Computed values

RePtSe<sub>2</sub>Te<sub>2</sub>, 2D form | DFT (PBEsol) (remark: doubtful) | electron work function: 4.31 eV